DFT-PBEsol predicts that Fe3AlGe2 (P6/mmm) has a heat of formation of -0.23 eV atom⁻¹.

PET-OMat-S (machine-learned potential) gives Sc3As2Se (P63/mmc) (uniaxial strain ε = -3% along [0001]) a strain energy of 6.710 meV atom⁻¹ and a uniaxial stress (tension positive) of -3.466 GPa.

DFT-PBEsol gives tetragonal SnSrO3 (I4/mcm) a heat of formation of -2.32 eV atom⁻¹.

HSEsol gives Ni5PdPt4 (P4/mmm) an electronic density of states near the Fermi level (within about 0.2 eV) of 0.363 states/eV per atom, an electron spin polarization in an energy window around EF of -41.57 % and a maximum site-projected spin moment of 1.229 μ_B.

DFT-r2SCAN gives Pb2HgMgP4 (I-4) a bulk modulus B0 of 56 GPa.

Experimentally, Fe0.5Ni0.5 (alloy, Fm-3m) has a saturation moment per atom of 1.56 μB (single crystal, 300 K, disordered, volume magnetization). DFT-PBEsol gives FeNi (R-3m) a total magnetic moment per atom of 1.53 μ_B/atom.

rev-vdW-DF2 predicts that HoSCl (Pmmn) has a lattice parameter along the a axis of 4.015 Å, a b-axis length of 5.327 Å, a cell parameter along the c axis of 7.340 Å, a crystal density of 4.917 g/cm^3, a ⟨dNN⟩ of 2.671 Å and a smallest first-neighbour distance of holmium of 2.653 Å.

GW (G₀W₀@PBEsol) gives Ba3Bi4O9 (R32) a calculated Eg (direct) of 2.318 eV.